When K2LiF3 (C2/c) is calculated with HSE06 (remark: doubtful: the cell and its end members may not have kept one structure), the mixing energy relative to KF and LiF in the Fm-3m structure is 114.1 meV atom⁻¹.